- oxygen vacancy in amorphous Ga–Zn–O (Ga:Zn = 1:2): DD-PBE0 + transition-state theory with r2SCAN prefactors (remark: a learned potential made the glass; not checked against measurements) standard deviation over samples of the activation energy of the defect's diffusivity (charge +2, 100 to 400 °C) 0.31 eV
- aqueous cleavage of the Sn-O bond of Sn(CH3)(OH)2-OSn(OH)2CH3 (a cluster model of a tin-oxo resist) by acid hydrolysis with H3O⁺, with 3 extra water molecules treated explicitly, 1 mol L⁻¹ etchant, via hydrolysis: LC-ωPBE-D3(BJ)/SMD//B3LYP-D4 (remark: this method missed its lab check; no saddle was found, so a constrained structure stands in for it; includes the metal's uptake of water; the metal may hold too few waters; forms with a further bridge, which can be much lower, were left out) Gibbs energy of the transition state relative to the separated reactants (Sn-O breaks, 25 °C) -11.5 kJ/mol
- (Y, Nb) co-doped monoclinic HfO₂ (P21/c) with 6.25% Y and 6.25% Nb on the cation sites, in-plane lattice fixed to the polar phase's (001) plane at -2% biaxial strain, most stable orientation of this phase, one Hf₂₈Y₂Nb₂O₆₄ special quasirandom structure: r2SCAN+rVV10 effective coordination number of O 3.4, mean bond length of O 2.107 Å
- Ge-substituted Pca2₁ Hf₀.₅Zr₀.₅O₂, 6.25% of cation sites, film orientation (111), biaxial strain +2%, one Hf₁₅Zr₁₅Ge₂O₆₄ SQS, switching path: uniform, polar ↔ spacer layer swap: r2SCAN meta-GGA (remark: not checked against measurements; another path to the same state is lower) switching barrier 14.8 meV per formula unit